Computed values

Within PBEsol, LaRhPoO<sub>6</sub> (space group P312, no. 149) (remark: without LO-TO splitting) is found to have a top optical phonon of 637 cm⁻¹. HfW<sub>2</sub>O<sub>8</sub> (space group P-3m1, no. 164) (+0.8% equibiaxial strain in (0001)) was studied in r²SCAN+D3(BJ) (remark: without LO-TO splitting), where its top optical phonon equals 1053 cm⁻¹. CaIn<sub>2</sub>O<sub>4</sub> (space group Cmcm, no. 63) (ε<sub>biax</sub> = +1.5% in the (100) plane, all other strains zero) was studied in r2SCAN (remark: without LO-TO splitting), where its top optical phonon equals 600 cm⁻¹. Re<sub>2</sub>CoZn (space group P4mm, no. 99) (in the unit cell of Mn<sub>2</sub>CoZn) was studied in HSE06 (remark: without LO-TO splitting), where its top optical phonon equals 203 cm⁻¹. MgLi<sub>5</sub> (space group P-62m, no. 189) (in the unit cell of MgSn<sub>5</sub>) was studied in SevenNet-0 (machine-learned potential) (remark: without LO-TO splitting), where its top optical phonon equals 203 cm⁻¹. BeHgS<sub>2</sub> (space group Cm, no. 8) was studied in r2SCAN (remark: without LO-TO splitting), where its top optical phonon equals 548 cm⁻¹. KMgBi (space group P4/nmm, no. 129) (P = 4 GPa) was studied in PBEsol (remark: without LO-TO splitting), where its top optical phonon equals 276 cm⁻¹. Within optB88-vdW, Sr<sub>2</sub>CN<sub>2</sub>F<sub>2</sub> (space group P-3m1, no. 164) (ε_[1-100] = +1%, uniaxial) (remark: without LO-TO splitting) is found to have a top optical phonon of 2067 cm⁻¹.